Relaxed structures from a DFT study of O on C's site at the intrinsic stacking fault on (111) in SiC (F-43m)

They can include metastable forms, forms that only their symmetry keeps from distorting, and reference structures, such as a clean host or a free molecule. Many lattices were held, and may come from another functional. Learned potentials proposed many of the starting structures, and made any amorphous part.

A periodic cell with the fault and a point defect at one site (131 C, 1 O and 132 Si atoms), relaxed in r2SCAN:
264
Lattice="9.2362 -5.3325 0 0 10.6651 0 0 0 27.6685" pbc="T T T"
C 4.619 -2.667 1.874
C 7.706 -2.689 1.875
C 3.054 0.004 1.875
C 6.159 0 1.876
C 1.531 2.641 1.875
C 4.619 2.666 1.874
C 7.713 2.687 1.875
C 0.001 5.332 1.874
C 3.08 5.332 1.876
C 6.185 5.336 1.875
C 1.524 8.016 1.875
O 9.233 5.33 2.114
Si 6.155 -3.553 2.502
Si 4.611 -0.893 2.509
Si 7.705 -0.893 2.509
Si 3.082 1.778 2.503
Si 6.158 1.786 2.509
Si 1.533 4.439 2.509
Si 4.627 4.439 2.509
Si 0 7.106 2.502
Si 3.08 7.118 2.509
Si 9.235 -3.48 2.56
Si 7.637 4.408 2.562
Si 1.605 9.736 2.561
C 6.159 -3.556 4.391
C 1.536 -0.888 4.407
C 4.618 -0.887 4.391
C 7.696 -0.89 4.391
C 0 1.774 4.406
C 3.078 1.777 4.391
C 6.16 1.778 4.391
C 1.541 4.442 4.391
C 4.62 4.445 4.391
C 7.7 4.445 4.408
C 0 7.111 4.391
C 3.077 7.11 4.392
Si 7.695 -4.443 5.035
Si 3.085 -1.781 5.022
Si 6.157 -1.775 5.022
Si 1.542 0.89 5.035
Si 4.621 0.888 5.021
Si 7.696 0.887 5.022
Si 0 3.562 5.022
Si 3.08 3.557 5.022
Si 6.151 3.551 5.024
Si 1.541 6.22 5.022
Si 4.616 6.221 5.022
Si 0 8.885 5.035
C 7.696 -4.443 6.912
C 3.079 -1.778 6.908
C 6.157 -1.778 6.905
C 1.541 0.889 6.911
C 4.618 0.889 6.905
C 7.697 0.889 6.905
C 0 3.556 6.908
C 3.079 3.555 6.905
C 6.157 3.555 6.908
C 1.539 6.221 6.905
C 4.618 6.222 6.905
C 0 8.886 6.912
Si 4.62 -2.667 7.536
Si 7.695 -2.664 7.537
Si 0 0 7.534
Si 3.081 0 7.537
Si 6.158 0 7.532
Si 1.541 2.668 7.536
Si 4.616 2.665 7.536
Si 7.696 2.664 7.537
Si 0 5.335 7.535
Si 3.079 5.333 7.532
Si 6.155 5.334 7.537
Si 1.54 7.997 7.537
C 4.619 -2.667 9.42
C 7.698 -2.665 9.42
C 0 0 9.419
C 3.079 -0.001 9.42
C 6.158 0 9.418
C 1.539 2.667 9.42
C 4.618 2.666 9.42
C 7.696 2.666 9.42
C 0 5.333 9.42
C 3.079 5.333 9.418
C 6.157 5.332 9.42
C 1.54 7.999 9.42
Si 6.158 -3.555 10.046
Si 1.54 -0.889 10.047
Si 4.619 -0.889 10.046
Si 7.697 -0.888 10.046
Si 0 1.778 10.047
Si 3.079 1.777 10.046
Si 6.157 1.777 10.047
Si 1.54 4.444 10.046
Si 4.618 4.443 10.047
Si 7.697 4.444 10.047
Si 0 7.11 10.046
Si 3.08 7.11 10.047
C 6.158 -3.555 11.931
C 1.54 -0.889 11.931
C 4.619 -0.889 11.931
C 7.697 -0.888 11.931
C 0.001 1.778 11.931
C 3.079 1.777 11.931
C 6.158 1.777 11.931
C 1.54 4.444 11.931
C 4.618 4.444 11.931
C 7.697 4.444 11.931
C 0 7.11 11.931
C 3.079 7.11 11.931
Si 7.698 -4.444 12.563
Si 3.079 -1.778 12.562
Si 6.158 -1.777 12.563
Si 1.54 0.888 12.563
Si 4.619 0.888 12.563
Si 7.697 0.889 12.563
Si 0 3.555 12.562
Si 3.079 3.555 12.563
Si 6.158 3.555 12.562
Si 1.54 6.221 12.563
Si 4.619 6.221 12.563
Si 0 8.888 12.563
C 7.697 -4.444 14.453
C 3.079 -1.778 14.452
C 6.158 -1.778 14.453
C 1.54 0.888 14.453
C 4.619 0.888 14.453
C 7.697 0.889 14.453
C 0.001 3.555 14.452
C 3.079 3.555 14.453
C 6.158 3.555 14.452
C 1.54 6.221 14.453
C 4.619 6.221 14.453
C 0 8.887 14.453
Si 6.158 -3.555 15.084
Si 1.54 -0.889 15.083
Si 4.619 -0.889 15.083
Si 7.698 -0.889 15.083
Si 0.001 1.777 15.083
Si 3.079 1.777 15.084
Si 6.158 1.778 15.084
Si 1.54 4.444 15.084
Si 4.619 4.444 15.084
Si 7.697 4.444 15.083
Si 0 7.11 15.084
Si 3.079 7.11 15.084
C 6.158 -3.555 16.974
C 1.54 -0.889 16.973
C 4.619 -0.889 16.973
C 7.697 -0.889 16.974
C 0.001 1.777 16.973
C 3.08 1.777 16.974
C 6.158 1.777 16.974
C 1.54 4.443 16.974
C 4.619 4.444 16.974
C 7.698 4.443 16.973
C 0.001 7.11 16.974
C 3.079 7.11 16.974
Si 7.698 -4.444 17.599
Si 3.079 -1.778 17.6
Si 6.158 -1.778 17.6
Si 1.54 0.888 17.599
Si 4.619 0.888 17.6
Si 7.697 0.888 17.6
Si 0.001 3.555 17.6
Si 3.08 3.555 17.6
Si 6.158 3.555 17.599
Si 1.54 6.221 17.6
Si 4.618 6.221 17.6
Si 0.001 8.887 17.6
C 7.698 -4.444 19.484
C 3.079 -1.778 19.484
C 6.158 -1.778 19.485
C 1.54 0.888 19.484
C 4.62 0.888 19.485
C 7.698 0.888 19.485
C 0.001 3.554 19.484
C 3.08 3.555 19.485
C 6.159 3.555 19.484
C 1.541 6.22 19.485
C 4.618 6.221 19.485
C 0.001 8.887 19.484
Si 4.618 -2.666 20.111
Si 7.697 -2.667 20.111
Si 0.001 -0.001 20.111
Si 3.08 0 20.111
Si 6.158 -0.001 20.113
Si 1.541 2.666 20.111
Si 4.62 2.666 20.111
Si 7.698 2.665 20.111
Si 0.001 5.331 20.111
Si 3.08 5.332 20.113
Si 6.158 5.333 20.111
Si 1.54 7.998 20.111
C 4.617 -2.666 21.996
C 7.696 -2.667 21.997
C 0.001 -0.001 21.998
C 3.081 0 21.996
C 6.159 -0.001 22
C 1.542 2.666 21.996
C 4.621 2.667 21.996
C 7.698 2.664 21.996
C 0.001 5.33 21.997
C 3.079 5.332 22
C 6.157 5.333 21.997
C 1.54 7.997 21.997
Si 6.155 -3.554 22.62
Si 1.544 -0.891 22.619
Si 4.618 -0.89 22.626
Si 7.699 -0.89 22.626
Si 0.001 1.781 22.619
Si 3.083 1.779 22.619
Si 6.159 1.778 22.626
Si 1.539 4.442 22.626
Si 4.62 4.443 22.626
Si 7.695 4.441 22.619
Si 0.001 7.106 22.62
Si 3.079 7.111 22.626
C 6.154 -3.552 24.507
C 1.546 -0.893 24.505
C 4.619 -0.889 24.514
C 7.698 -0.889 24.515
C 0.001 1.783 24.505
C 3.084 1.78 24.506
C 6.158 1.777 24.514
C 1.54 4.443 24.515
C 4.619 4.443 24.514
C 7.692 4.44 24.505
C 0.001 7.104 24.507
C 3.08 7.109 24.515
Si 7.699 -4.445 25.116
Si 3.082 -1.779 25.136
Si 6.159 -1.775 25.139
Si 1.54 0.888 25.116
Si 4.62 0.887 25.139
Si 7.696 0.888 25.139
Si 0.001 3.557 25.136
Si 3.079 3.557 25.139
Si 6.156 3.553 25.136
Si 1.543 6.22 25.139
Si 4.617 6.22 25.139
Si 0.001 8.888 25.117
C 7.675 -4.431 27.013
C 3.077 -1.777 27.031
C 6.159 -1.777 27.03
C 1.565 0.902 27.012
C 4.618 0.888 27.03
C 7.697 0.889 27.03
C 0.001 3.552 27.031
C 3.078 3.555 27.03
C 6.161 3.556 27.031
C 1.541 6.221 27.03
C 4.619 6.22 27.03
C 0 8.861 27.013
Si 0.003 0 27.325
Si 4.624 -2.669 27.655
Si 7.693 -2.665 27.654
Si 3.083 0.002 27.654
Si 6.158 0 27.651
Si 1.543 2.667 27.654
Si 4.614 2.663 27.655
Si 7.698 2.662 27.654
Si 0.001 5.338 27.655
Si 3.079 5.332 27.652
Si 6.155 5.335 27.654
Si 1.539 7.994 27.655

A periodic cell with the fault and a point defect at one site (131 C, 1 O and 132 Si atoms), relaxed in r2SCAN:
264
Lattice="9.2362 -5.3325 0 0 10.6651 0 0 0 27.6685" pbc="T T T"
O 0.22 0.127 1.783
C 7.709 -2.694 1.874
C 3.088 0.006 1.871
C 6.157 -0.017 1.879
C 9.233 -0.002 1.878
C 7.694 2.624 1.864
C 1.55 2.671 1.871
C 4.609 2.66 1.87
C 3.064 5.34 1.879
C 6.12 5.35 1.864
C 1.522 8.022 1.874
C 4.615 7.996 1.877
Si 1.617 -0.907 2.514
Si 4.622 -0.9 2.509
Si 7.702 -0.896 2.512
Si 3.084 1.78 2.504
Si 6.14 1.773 2.518
Si 9.233 1.772 2.502
Si 0.023 1.853 2.514
Si 4.606 4.43 2.518
Si 1.533 4.452 2.509
Si 3.075 7.117 2.512
Si 6.152 7.109 2.502
Si 7.343 4.239 2.654
C 9.231 -3.581 4.365
C 4.608 -0.895 4.39
C 7.689 -0.899 4.39
C 3.072 1.773 4.391
C 6.148 1.759 4.4
C 9.227 1.775 4.388
C 1.529 4.437 4.39
C 4.597 4.444 4.4
C 7.687 4.438 4.44
C 3.067 7.108 4.39
C 6.151 7.102 4.388
C 1.515 9.785 4.365
Si 6.149 -1.782 5.021
Si 9.227 -1.783 5.006
Si 1.534 0.885 5.021
Si 4.612 0.878 5.027
Si 7.686 0.878 5.024
Si 6.129 3.538 5.02
Si 3.066 3.554 5.027
Si 9.227 3.551 5.024
Si 1.532 6.215 5.021
Si 4.604 6.216 5.023
Si 7.689 6.215 5.024
Si 3.07 8.882 5.006
C 6.148 -1.783 6.904
C 9.227 -1.79 6.896
C 1.529 0.882 6.901
C 4.606 0.882 6.909
C 7.69 0.882 6.906
C 3.067 3.547 6.909
C 6.141 3.545 6.913
C 9.228 3.548 6.904
C 1.531 6.215 6.904
C 4.609 6.218 6.905
C 7.687 6.217 6.904
C 3.064 8.885 6.896
Si 7.685 -2.673 7.533
Si 3.069 -0.005 7.533
Si 6.149 -0.005 7.531
Si 9.228 -0.007 7.53
Si 1.531 2.659 7.533
Si 4.605 2.658 7.541
Si 7.686 2.659 7.532
Si 3.071 5.327 7.531
Si 6.146 5.326 7.532
Si 9.226 5.326 7.527
Si 1.528 7.991 7.533
Si 4.609 7.994 7.53
C 7.689 -2.671 9.418
C 3.069 -0.006 9.419
C 6.15 -0.005 9.419
C 9.229 -0.007 9.417
C 1.53 2.66 9.419
C 4.608 2.66 9.425
C 7.69 2.661 9.419
C 3.071 5.328 9.419
C 6.15 5.328 9.419
C 9.228 5.327 9.416
C 1.532 7.994 9.418
C 4.609 7.996 9.417
Si 9.228 -3.56 10.045
Si 4.61 -0.893 10.045
Si 7.69 -0.894 10.045
Si 3.07 1.772 10.047
Si 6.15 1.773 10.047
Si 9.229 1.772 10.043
Si 1.532 4.438 10.045
Si 4.611 4.439 10.047
Si 7.689 4.439 10.045
Si 3.071 7.106 10.045
Si 6.149 7.106 10.043
Si 1.531 9.771 10.045
C 9.231 -3.559 11.932
C 4.613 -0.892 11.932
C 7.692 -0.892 11.932
C 3.072 1.773 11.934
C 6.152 1.774 11.933
C 9.231 1.773 11.931
C 1.534 4.44 11.932
C 4.613 4.441 11.933
C 7.692 4.44 11.932
C 3.073 7.107 11.932
C 6.152 7.107 11.931
C 1.534 9.773 11.932
Si 6.152 -1.78 12.564
Si 9.231 -1.781 12.564
Si 1.534 0.885 12.565
Si 4.613 0.886 12.564
Si 7.692 0.885 12.564
Si 3.074 3.552 12.564
Si 6.153 3.552 12.564
Si 9.231 3.551 12.564
Si 1.535 6.218 12.564
Si 4.613 6.218 12.564
Si 7.692 6.218 12.564
Si 3.074 8.884 12.564
C 6.155 -1.779 14.456
C 9.233 -1.78 14.456
C 1.536 0.887 14.457
C 4.615 0.887 14.456
C 7.694 0.887 14.456
C 3.076 3.553 14.456
C 6.155 3.553 14.456
C 9.234 3.553 14.456
C 1.537 6.219 14.456
C 4.615 6.219 14.456
C 7.694 6.22 14.456
C 3.076 8.886 14.456
Si 9.234 -3.557 15.087
Si 4.616 -0.891 15.087
Si 7.695 -0.89 15.087
Si 3.076 1.776 15.087
Si 6.155 1.776 15.087
Si 9.234 1.776 15.087
Si 1.537 4.442 15.087
Si 4.616 4.442 15.087
Si 7.695 4.442 15.086
Si 3.076 7.108 15.087
Si 6.155 7.108 15.087
Si 1.537 9.774 15.087
C 6.158 -3.555 16.979
C 1.54 -0.889 16.979
C 4.618 -0.889 16.979
C 7.697 -0.889 16.979
C 0 1.777 16.979
C 3.079 1.777 16.979
C 6.158 1.777 16.979
C 1.539 4.443 16.979
C 4.618 4.443 16.979
C 7.697 4.443 16.979
C 0 7.11 16.979
C 3.079 7.109 16.979
Si 7.697 -4.444 17.605
Si 3.079 -1.778 17.605
Si 6.158 -1.778 17.605
Si 1.54 0.888 17.605
Si 4.619 0.888 17.605
Si 7.697 0.889 17.605
Si 0 3.555 17.605
Si 3.079 3.555 17.605
Si 6.158 3.555 17.605
Si 1.54 6.221 17.605
Si 4.619 6.221 17.605
Si 0 8.887 17.605
C 7.7 -4.443 19.492
C 3.082 -1.777 19.493
C 6.16 -1.777 19.492
C 1.542 0.89 19.492
C 4.621 0.889 19.491
C 7.699 0.89 19.492
C 0.002 3.557 19.493
C 3.081 3.556 19.491
C 6.16 3.556 19.492
C 1.542 6.222 19.492
C 4.621 6.222 19.492
C 0.003 8.889 19.492
Si 4.622 -2.666 20.12
Si 7.7 -2.665 20.119
Si 0.003 0.001 20.119
Si 3.082 0.001 20.119
Si 6.16 0.001 20.119
Si 1.542 2.667 20.119
Si 4.621 2.667 20.118
Si 7.7 2.668 20.119
Si 0.003 5.335 20.12
Si 3.082 5.333 20.119
Si 6.161 5.334 20.119
Si 1.542 8 20.119
C 4.625 -2.666 22.008
C 7.702 -2.664 22.007
C 0.005 0.002 22.008
C 3.084 0.002 22.006
C 6.162 0.002 22.006
C 1.544 2.669 22.007
C 4.623 2.668 22.004
C 7.702 2.669 22.007
C 0.004 5.337 22.008
C 3.084 5.334 22.006
C 6.163 5.335 22.007
C 1.544 8.001 22.007
Si 6.165 -3.554 22.636
Si 1.545 -0.887 22.632
Si 4.623 -0.888 22.633
Si 7.702 -0.886 22.633
Si 0.005 1.781 22.632
Si 3.085 1.78 22.63
Si 6.162 1.781 22.632
Si 1.544 4.447 22.633
Si 4.624 4.445 22.632
Si 7.701 4.446 22.633
Si 0.005 7.115 22.636
Si 3.084 7.112 22.633
C 6.169 -3.555 24.529
C 1.548 -0.885 24.522
C 4.626 -0.887 24.52
C 7.704 -0.885 24.52
C 0.008 1.782 24.522
C 3.089 1.783 24.517
C 6.164 1.781 24.519
C 1.545 4.449 24.52
C 4.626 4.447 24.519
C 7.703 4.446 24.524
C 0.006 7.119 24.529
C 3.086 7.113 24.52
Si 3.088 -1.776 25.145
Si 6.166 -1.774 25.148
Si 1.55 0.894 25.136
Si 4.629 0.89 25.144
Si 7.701 0.892 25.147
Si 0.006 3.561 25.145
Si 3.086 3.562 25.144
Si 6.162 3.557 25.147
Si 1.547 6.226 25.148
Si 4.623 6.222 25.147
Si 7.713 -4.446 25.151
Si 0.006 8.902 25.151
C 3.086 -1.775 27.034
C 6.166 -1.778 27.035
C 1.561 0.9 27.029
C 4.63 0.891 27.03
C 7.702 0.892 27.032
C 0.006 3.559 27.034
C 3.087 3.563 27.03
C 6.165 3.559 27.037
C 1.544 6.228 27.035
C 4.624 6.223 27.032
C 7.718 -4.448 27.061
C 0.007 8.908 27.061
Si 0.035 0.02 27.587
Si 4.629 -2.669 27.662
Si 7.7 -2.663 27.66
Si 3.098 0.004 27.653
Si 6.165 0.001 27.661
Si 1.554 2.68 27.653
Si 4.619 2.666 27.659
Si 7.702 2.663 27.661
Si 0.004 5.343 27.662
Si 3.083 5.338 27.661
Si 6.158 5.337 27.661
Si 1.545 7.999 27.66

A periodic cell with the fault and a point defect at one site (131 C, 1 O and 132 Si atoms), relaxed in r2SCAN:
264
Lattice="9.2362 -5.3325 0 0 10.6651 0 0 0 27.6685" pbc="T T T"
O 0.003 10.411 1.785
C 4.621 -2.665 1.875
C 7.663 -2.644 1.862
C 3.051 0.001 1.872
C 6.147 0.007 1.877
C 1.576 2.687 1.863
C 4.62 2.668 1.875
C 7.699 2.654 1.87
C 0.003 5.34 1.869
C 3.093 5.34 1.877
C 6.191 5.332 1.872
C 1.541 7.984 1.869
Si 6.157 -3.553 2.501
Si 4.612 -0.891 2.509
Si 7.704 -0.873 2.517
Si 3.083 1.78 2.501
Si 6.149 1.778 2.508
Si 4.628 4.44 2.509
Si 7.648 4.382 2.514
Si 1.538 4.459 2.517
Si 0.002 7.101 2.5
Si 3.091 7.11 2.508
Si 1.598 9.711 2.514
Si -0.001 2.175 2.645
C 6.163 -3.549 4.386
C 1.522 -0.875 4.365
C 4.616 -0.88 4.388
C 7.689 -0.874 4.398
C 0.003 1.787 4.434
C 3.078 1.783 4.386
C 6.159 1.787 4.389
C 1.551 4.459 4.398
C 4.624 4.452 4.388
C 7.718 4.458 4.364
C 0.002 7.115 4.388
C 3.081 7.119 4.389
Si 7.701 -4.438 5.022
Si 3.08 -1.77 5.004
Si 6.156 -1.766 5.021
Si 1.54 0.895 5.023
Si 4.622 0.896 5.019
Si 7.693 0.897 5.025
Si 0.002 3.584 5.017
Si 3.083 3.567 5.021
Si 6.159 3.562 5.005
Si 1.546 6.23 5.024
Si 4.619 6.229 5.019
Si 0.002 8.892 5.02
C 7.697 -4.437 6.902
C 3.075 -1.766 6.895
C 6.157 -1.771 6.903
C 1.542 0.896 6.902
C 4.62 0.897 6.902
C 7.699 0.899 6.907
C 0.001 3.571 6.911
C 3.082 3.562 6.903
C 6.164 3.566 6.895
C 1.54 6.232 6.906
C 4.619 6.229 6.902
C 0.002 8.896 6.899
Si 4.618 -2.659 7.528
Si 7.697 -2.657 7.531
Si 0.001 0.009 7.525
Si 3.081 0.01 7.531
Si 6.16 0.007 7.529
Si 1.541 2.676 7.53
Si 4.621 2.674 7.528
Si 7.7 2.674 7.531
Si 0.001 5.345 7.538
Si 3.079 5.34 7.529
Si 6.158 5.343 7.531
Si 1.54 8.007 7.531
C 4.617 -2.66 9.415
C 7.698 -2.661 9.417
C 0.001 0.006 9.414
C 3.08 0.005 9.416
C 6.159 0.005 9.417
C 1.541 2.672 9.417
C 4.622 2.673 9.415
C 7.698 2.674 9.417
C 0.001 5.341 9.422
C 3.08 5.338 9.417
C 6.158 5.338 9.416
C 1.54 8.007 9.417
Si 6.158 -3.549 10.042
Si 1.541 -0.882 10.044
Si 4.619 -0.883 10.043
Si 7.699 -0.884 10.045
Si 0.001 1.784 10.043
Si 3.081 1.783 10.041
Si 6.159 1.783 10.044
Si 1.54 4.449 10.045
Si 4.62 4.449 10.044
Si 7.698 4.45 10.044
Si 0.001 7.117 10.045
Si 3.079 7.116 10.043
C 6.158 -3.551 11.929
C 1.541 -0.885 11.93
C 4.619 -0.885 11.93
C 7.698 -0.885 11.931
C 0.001 1.781 11.93
C 3.081 1.781 11.929
C 6.159 1.781 11.93
C 1.541 4.447 11.931
C 4.619 4.447 11.93
C 7.698 4.448 11.93
C 0.001 7.115 11.932
C 3.079 7.114 11.93
Si 7.698 -4.44 12.562
Si 3.08 -1.774 12.562
Si 6.158 -1.775 12.562
Si 1.541 0.892 12.562
Si 4.62 0.892 12.562
Si 7.698 0.892 12.562
Si 0.001 3.558 12.562
Si 3.08 3.558 12.562
Si 6.159 3.558 12.562
Si 1.54 6.225 12.562
Si 4.619 6.225 12.562
Si 0.001 8.892 12.563
C 7.698 -4.443 14.454
C 3.08 -1.777 14.454
C 6.159 -1.777 14.454
C 1.541 0.89 14.454
C 4.62 0.889 14.454
C 7.698 0.89 14.454
C 0.001 3.556 14.454
C 3.08 3.556 14.454
C 6.159 3.556 14.454
C 1.541 6.222 14.454
C 4.619 6.222 14.454
C 0.001 8.889 14.455
Si 6.159 -3.555 15.085
Si 1.541 -0.888 15.085
Si 4.619 -0.889 15.085
Si 7.698 -0.888 15.085
Si 0.001 1.778 15.085
Si 3.08 1.778 15.085
Si 6.159 1.778 15.085
Si 1.541 4.444 15.085
Si 4.619 4.444 15.085
Si 7.698 4.444 15.085
Si 0.001 7.111 15.085
Si 3.08 7.11 15.085
C 4.62 -0.891 16.977
C 7.699 -0.891 16.977
C 0.001 1.775 16.977
C 3.08 1.775 16.977
C 6.159 1.775 16.977
C 1.541 4.441 16.977
C 4.62 4.441 16.977
C 7.698 4.441 16.978
C 0.001 7.108 16.977
C 3.08 7.108 16.977
C 6.159 7.108 16.977
C 1.541 9.774 16.978
Si 6.159 -1.78 17.603
Si 1.541 0.886 17.603
Si 4.62 0.886 17.603
Si 7.698 0.886 17.603
Si 0.002 3.552 17.603
Si 3.08 3.552 17.603
Si 6.159 3.552 17.604
Si 1.541 6.219 17.603
Si 4.62 6.218 17.603
Si 7.699 6.218 17.603
Si 0.001 8.885 17.603
Si 3.081 8.885 17.604
C 6.16 -1.783 19.49
C 1.541 0.883 19.49
C 4.62 0.883 19.49
C 7.698 0.883 19.49
C 0.002 3.549 19.49
C 3.08 3.549 19.49
C 6.158 3.549 19.491
C 1.541 6.216 19.49
C 4.62 6.216 19.49
C 7.699 6.215 19.49
C 0.002 8.882 19.49
C 3.081 8.882 19.491
Si 7.699 -2.673 20.117
Si 3.081 -0.006 20.117
Si 6.159 -0.006 20.117
Si 1.541 2.66 20.117
Si 4.619 2.66 20.118
Si 7.699 2.66 20.117
Si 0.002 5.327 20.116
Si 3.08 5.327 20.117
Si 6.159 5.327 20.117
Si 1.541 7.993 20.117
Si 4.621 7.992 20.118
Si 0.002 10.659 20.117
C 7.699 -2.675 22.006
C 3.081 -0.008 22.005
C 6.16 -0.008 22.004
C 1.541 2.657 22.006
C 4.618 2.657 22.007
C 7.699 2.658 22.005
C 0.002 5.324 22.003
C 3.08 5.324 22.005
C 6.159 5.324 22.005
C 1.542 7.991 22.005
C 4.622 7.99 22.007
C 0.002 10.657 22.006
Si 4.62 -0.898 22.631
Si 7.7 -0.898 22.63
Si 0.002 1.769 22.632
Si 3.078 1.768 22.634
Si 6.159 1.769 22.631
Si 1.54 4.435 22.63
Si 4.62 4.435 22.631
Si 7.698 4.435 22.631
Si 0.002 7.1 22.629
Si 3.082 7.102 22.631
Si 6.162 7.1 22.634
Si 1.543 9.767 22.631
C 4.621 -0.899 24.518
C 7.7 -0.9 24.517
C 0.002 1.768 24.522
C 3.075 1.765 24.527
C 6.158 1.767 24.518
C 1.541 4.433 24.517
C 4.62 4.433 24.518
C 7.699 4.432 24.52
C 0.002 7.096 24.516
C 3.083 7.1 24.518
C 6.165 7.097 24.527
C 1.542 9.764 24.52
Si 6.161 -1.785 25.145
Si 1.532 0.873 25.149
Si 4.62 0.877 25.146
Si 7.696 0.876 25.142
Si 0.002 3.547 25.145
Si 3.079 3.547 25.145
Si 6.157 3.543 25.144
Si 1.545 6.208 25.142
Si 4.621 6.209 25.146
Si 7.709 6.206 25.149
Si 0.002 8.873 25.135
Si 3.083 8.876 25.144
C 6.161 -1.787 27.03
C 4.617 0.879 27.033
C 7.696 0.874 27.027
C 0.002 3.544 27.036
C 3.08 3.545 27.03
C 6.159 3.544 27.033
C 1.545 6.207 27.027
C 4.624 6.211 27.033
C 0.002 8.862 27.028
C 3.081 8.877 27.033
C 1.529 0.87 27.059
C 7.713 6.202 27.059
Si 0.003 10.623 27.585
Si 7.695 -2.672 27.659
Si 3.083 -0.008 27.658
Si 6.157 -0.01 27.658
Si 7.695 2.643 27.653
Si 1.545 2.66 27.659
Si 4.614 2.656 27.66
Si 0.002 5.33 27.658
Si 3.083 5.323 27.658
Si 6.158 5.324 27.658
Si 1.546 7.976 27.652
Si 4.627 7.988 27.66
